Computed values

Cl-terminated Si(100)-(2×1), one Cl per dimer atom, etch step (*Ge)2(*SiCl)SiCl + Cl2(g) → (*Ge)2SiCl2 + *SiCl2 (Cl2 breaking the Si-Si dimer bond; Ge in place of two of the site's Si neighbours), in-plane supercell area: 1.18 nm2
functional: rev-vdW-DF2//r²SCAN+rVV10
remark: not checked against measurements
ΔE_ads before reaction (negative if bound): -0.16 eV
energy of the product relative to the separated reactants: -1.47 eV

gas-phase ion-pair formation e⁻ + Mo(O)Et → MoEt⁺ (rearranged) + O⁻ + e⁻
functional: CCSD(T)//ωB97X-D3(BJ)
remark: not checked against measurements; some of this molecule's thresholds have a large triples correction
thermochemical threshold at 0 K: 11.47 eV

•C≡Si3 defect near the Al2O3/4H-SiC(0001) interface, 0.9 Å into the 4H-SiC from interface 2, the C face, (000-1), of 4H-SiC against Al2O3, total charge 0, reaction: C• + H2 → C-H + H
functional: RPBE
remark: one path at one site in one model; the released atom ends up bonded, not free; no saddle lies above both ends; the same calculation in HSE06 missed its lab check
transition-state energy relative to the isolated neutral dangling bond and gas-phase H2: 1.29 eV

gas-phase dissociation CF3CH=CHCF3 → CF3CHCH + CF3, parent molecule: (E)-1,1,1,4,4,4-hexafluoro-2-butene
functional: ωB97M-V//ωB97X-D3(BJ)
remark: not checked against measurements
energy required to break the bond at T = 0 K: 4.72 eV

cleavage of CH3 from Si(CH3)2(OC(CH3)(CHC(CH3)(O))) to form Si(CH3)(OC(CH3)(CHC(CH3)(O))) on Mo(110) (reactant and both products adsorbed)
functional: harmonic transition-state theory on RPBE//rev-vdW-DF2
log10 of the forward rate constant in s⁻¹ at 200 °C: 7.2
log10 of the forward rate constant in s⁻¹ at 300 °C: 8.2
log10 of the forward rate constant in s⁻¹ at 400 °C: 8.9
log10 of the site-normalized backward rate constant in s⁻¹ at unit coverages, 300 °C: 4.3

(1,5-cyclooctadiene)dimethylplatinum adsorbed on α-cristobalite SiO2(101) with 4.9 single silanols per nm², coverage 0.61 per nm², intact
functional: HSE06-D3//r²SCAN+rVV10
remark: the same calculation in r2SCAN+rVV10 missed its lab check
binding energy to the surface (negative if bound): -1.01 eV

a-In–Ga–Zn–O with cation ratio In:Ga:Zn = 2:2:1, Zn atom (bonded to 4 O at 1.92 to 2.07 Å), defect-free, melt-quenched sample 1
functional: r2SCAN
remark: such values missed their lab check; a learned potential made the glass
⁶⁷Zn NQCC (C_Q): 18.2 MHz
η (EFG): 0.55

YPd2Sn in Fm-3m, No. 225, crystal structure from r2SCAN
functional: PBEsol
remark: the lattice has imaginary phonons at 295 K in one or more functionals
average Fermi velocity: 5.69 ×10⁵ m/s

amorphous In-Ga oxide (In:Ga = 1:1), metal atom (of those within 4 Å) whose 1s level changes most at interstitial H (charge +1)
functional: r2SCAN
remark: such values missed their lab check; a learned potential made the glass; some sites include a lasting rearrangement of the glass
⁷¹Ga QCC magnitude (C_Q), avg. of 6 sites where the metal is Ga: 16.8 MHz
minimum absolute ⁷¹Ga quadrupolar coupling constant C_Q among 6 sites where that atom is Ga: 7.1 MHz
largest absolute ⁷¹Ga NQCC (C_Q) across 6 sites where that atom is Ga: 29.8 MHz
⁷¹Ga NMR C_Q magnitude spread (1σ, 6 sites where that atom is Ga): 8.8 MHz

W adatom on W(110), 3% biaxial tension
functional: PBEsol
remark: the same calculation in r2SCAN+rVV10 missed its lab check on metal adatoms
adsorption energy referenced to the isolated gas-phase atom (negative if bound): -7.901 eV

amorphous In-Ga-Zn oxide (In:Ga:Zn = 3:1:2), O atom (bonded to 1 In and 2 Ga; to 1 In, 2 Ga and 1 Zn without the defect; 1.84 Å from the defect) at interstitial H (charge +1; as a hydroxyl; nearest metals Zn at 2.2 Å, Ga at 2.5 Å, Ga at 2.8 Å, Zn at 2.8 Å and In at 3.0 Å)
functional: HSE06 on r²SCAN geometries
remark: such values missed their lab check; a learned potential made the glass
C_Q(¹⁷O): 4.46 MHz

otherwise H-covered diamond(111), reaction CH3* → CH2* + H* (decomposition of an adsorbed fragment; the group's H moves to a surface C atom that is two bonds from its site) at two neighbouring top atoms (C-CH3 and bare C), computational cell spanning 0.88 nm^2
functional: transition-state theory on HSE06-D3(BJ)//r²SCAN+rVV10 with a ωB97M-V cluster correction
remark: r2SCAN+rVV10 missed its lab check on barriers
barrier-crossing rate constant at 700 °C expressed as log10(k/s⁻¹): 6.6
barrier-crossing rate constant at 900 °C expressed as log10(k/s⁻¹): 7.7
barrier-crossing rate constant at 1100 °C expressed as log10(k/s⁻¹): 8.5

gas-phase dissociative electron attachment e⁻ + BMe3(NCMe) → BMe2(NCMe)⁻ + CH3, NCMe: acetonitrile
functional: PBE0-D3(BJ)//ωB97X-D3(BJ)
remark: not checked against measurements
thermochemical threshold at 0 K: 1.76 eV

interstitial H in amorphous InGaZnO4 of low density (4.75 g/cm³)
functional: DD-PBE0
remark: a learned potential made the glass; not checked against measurements; some of its traps are shallow in r2SCAN, and may ionise in a larger cell
site-to-site standard deviation of the energy difference between the OH configuration with two adjacent trapped electrons and the hydride configuration (q = -1): 0.47 eV

Ru(0001) (clean), band of the in-plane vibration of H bonded to three Ru (the higher in wavenumber of 2 such; one mode per cell) at the reacting site after the step H2O → OH* + H* (H2O dissociates at a bond to H), slab model with a cell area of 1.0 nm²
functional: rev-vdW-DF2
remark: not checked against measurements; the product may have lower forms
per-cell infrared absorption intensity for light polarized normal to the surface: 0.0 km/mol

zircon-type hafnium orthosilicate, vacancy-N pair (V_O–N_O), charge 0, spin 1/2, about Cs symmetry, nucleus: Si with 1 N at 1.63 Å and 2 O at 1.64 Å, with the most spin
functional: r²SCAN on HSE06 geometries
remark: this charge is never the stable one
spin density integrated over the atom's Voronoi cell: 0.456 electrons

the second transition state in the aqueous cleavage of the Si-N bond of Si(NH2)2(OH)-NH2 (a cluster model of silicon nitride) by F⁻, 3 further explicit waters, etchant at 1 mol/L, associative path; at this point: H transfer
functional: B3LYP-D4/C-PCM
distance between the central Si and the leaving N: 1.882 Å
imaginary frequency magnitude: 942 cm⁻¹

[Cd(C2H3N3)(H2O)5]2+ (solvent: water), octahedral, singlet, ligand bound by 1 ring N, protonated at ring N; ligand, in any protonation state: 1,2,4-triazole
functional: ωB97M-V/SMD//B3LYP-D4 with no outer waters
net atomic charge of cadmium from intrinsic atomic orbitals: 1.58 e
intrinsic atomic orbital charge on the 1,2,4-triazole ligand: 0.11 e
mean q_IAO per H₂O ligand: 0.06 e
net atomic charge of the most positive H from IAO population analysis: 0.432 e

an O vacancy near the interface of amorphous HfO2 on amorphous InGaZn4O7, 0.2 Å into the amorphous HfO2 from interface 1, total charge +1, reaction: H in the O vacancy → the vacancy + H on a nearby anion
functional: r²SCAN + harmonic transition-state theory
remark: one path at one site in one model; a lower spin state wasn't relaxed; only H's modes are counted; no tunnelling; not checked against measurements
hydrogen/deuterium rate ratio of the forward reaction at 125 °C: 2.0
hydrogen/deuterium rate ratio of the forward reaction at 400 °C: 1.6

SiH2(NMe2)2 adsorbed on bare Co(0001), coverage 1.19 per nm², reacted: split into SiC4H13N2 (on Co) and H (on Co), 1 Si-H bond opened
functional: vdW-DF2
remark: the same calculation in r2SCAN+rVV10 missed its lab check; other products may be lower
reactive adsorption energy from the gas (negative if exothermic): -1.21 eV

the gas-phase dissociative electron attachment e⁻ + SH(NMe2) → SH⁻ + NMe2
functional: CCSD(T)//ωB97X-D3(BJ)
remark: not checked against measurements
thermochemical threshold at 0 K: 0.27 eV

Ir(111) (clean surface), F atom (bonded to Mo, and to Ir of the surface; one of 3 alike) of intact adsorbed MoF6, surface concentration Γ = 0.98 nm⁻²
functional: PBEsol ΔSCF on r²SCAN+rVV10 geometries
remark: not checked against measurements; partly dissociated, with a bond stretched by over 18%
F 1s CLS vs. Mo-bonded F in gas-phase MoF6 (WF of the adsorbate-free surface added): -4.32 eV

amorphous HfO2 surface with an OH density of 6.7 nm⁻², methoxo(methyl)bis(methylcyclopentadienyl)hafnium adsorbed on a full inhibitor layer of butanethiol (bound by BuSH + OH* → C4H9S* + H2O; 3.3 per nm²), 1.19 nm² periodic slab model
functional: ωB97M-V//r²SCAN+rVV10
remark: not checked against measurements; one patch of a glass that a learned potential made
molecular ΔE_ads (negative for binding): -1.25 eV

aqueous [CoCl3(H2O)3]⁻, distorted octahedral, quartet
functional: B3LYP-D4/C-PCM with no outer waters
harmonic frequency of the highest-energy normal mode: 3795 cm⁻¹

amorphous Ga-Zn oxide (Ga:Zn = 2:1), Ga atom (bonded to 4 O; 3.30 Å from the defect) at an O vacancy holding two H (charge +2; as one H on metal and a hydroxyl; the missing O was bonded to 3 Ga; nearest metals Ga at 1.6 Å, Ga at 2.0 Å, Ga at 2.3 Å, Zn at 3.1 Å and Ga at 3.2 Å)
functional: r2SCAN
remark: not checked against measurements; a learned potential made the glass; without the cell's charged background, about 0.2 eV higher per unit of positive charge; with the core hole its sign may differ
initial-state gallium 1s core-electron binding energy minus its mean value in the film without defects: 0.26 eV
initial-state Ga 1s core-level binding energy shift relative to the same atom in the defect-free structure: 0.22 eV

Sc-doped wurtzite AlN with Sc on 25% of cation sites, (0001) growth plane, -2% biaxial strain, disorder represented by a single quasi-random Al36Sc12N48 supercell
functional: r²SCAN+rVV10
mean in-plane Born effective charge of Al (plane normal to c): 2.60 e
average Born effective charge of Al along the c axis: 2.71 e
mean in-plane Born effective charge of Sc (plane normal to c): 3.01 e
average Born effective charge of Sc along the c axis: 3.18 e
mean in-plane Born effective charge of N (plane normal to c): -2.70 e
average Born effective charge of N along the c axis: -2.83 e

GaAs in F-43m, As vacancy at the As core of the 90° Shockley partial, Burgers vector 1/6⟨112⟩, line along ⟨110⟩, glide plane (111), core structure: glide set, with the double-period reconstruction, one defect per 16.0 Å of line
functional: r2SCAN
remark: a neighbour fills the vacancy at the core or in the bulk
lowest-energy site to core center distance (q = -1): 0.5 Å

an antiparallel bilayer of SnSe2 sliding from AbC AcB to AbC BaC stacking, sites lettered from the bottom, anions in capitals
functional: rev-vdW-DF2
remark: not checked against measurements
lattice constant (fixed at the monolayer value): 3.838 Å
change in the electrostatic potential discontinuity, top-side minus bottom-side vacuum: -63.1 mV
magnitude of ΔP_2D/2 on switching (out-of-plane dipole per unit area): 0.279 pC/m
monolayer (1L) 2D stiffness C11: 62.0 N/m
monolayer (1L) 2D stiffness C12: 14.7 N/m

a rearranged form of amorphous Si3N4 with NH2 and NH, after adsorbing 1.7 HCl per nm², 1.16 nm² cell
functional: r²SCAN+rVV10
remark: a rebuilt layer, which a real surface needn't reach; one patch of a glass that a learned potential made
avg. Bader partial charge, added Cl on 1 Si: -0.81 e
r(Cl-Si), average bond length for added Cl atoms bonded to 1 Si: 2.074 Å

P4mm PbTiO3(001) slab between two RuO2-terminated SrRuO3(001) electrodes held at the same potential, 25 cation planes thick, ending in PbO, cubic perovskite SrRuO3 strained to fit the film, abrupt single-domain model, at the interface that the polarization points toward
functional: r²SCAN+rVV10
remark: not checked against measurements
N_contacts/A for O(film)–Ru(electrode): 6.6 per nm²
closest O(film)···Ru(electrode) contact: 2.12 Å
⟨d⟩ of O(film)–Ru(electrode) contacts: 2.12 Å
N_contacts/A for Pb(film)–O(electrode): 26.6 per nm²
closest Pb(film)···O(electrode) contact: 2.53 Å
⟨d⟩ of Pb(film)–O(electrode) contacts: 2.53 Å

the aqueous oxidation of the Si-Si bond of SiH2(OH)-SiH2PH2 (a cluster model of phosphorus-doped silicon) by H2O2, 3 further explicit waters, etchant at 1 mol/L, multistep oxidation
functional: ωB97M-V/SMD//B3LYP-D4
remark: this method missed its lab check
Gibbs free energy of activation ΔG‡ at 25 °C for the greatest climb from the reactants or any previously reached minimum: 92.2 kJ mol⁻¹
per-bond log10 TST rate (rate in s⁻¹) for 1 M etchant at T = 25 °C: -3.4
per-bond log_10(k_TST/L mol⁻¹ s⁻¹) at 25 °C in the dilute limit: -3.4

anatase TiO2 with 2 In for Ti and 2 interstitial H in 8 formula units, lowest arrangement found, stress-free, space group P1, the ideal anatase cell's axes a ≤ b, single domain at 0 K and fixed strain
functional: r²SCAN+rVV10 with PBEsol's Born charges and ε∞
remark: this method missed its lab check
effective k value along b over ±1 MV/cm: 63.7
ΔPb at 1 MV/cm (stiffer polarity): 5.35 μC cm⁻²
energy-storage density W at E = 1 MV/cm (E ∥ b, stiffer polarity): 2.61 J/cm³
change in polarization on applying 1 MV/cm along the softer of the ±b directions: 5.75 μC cm⁻²
volumetric capacitive energy density at 1 MV cm⁻¹ along b, for the field sign giving the larger induced polarization: 2.89 J/cm³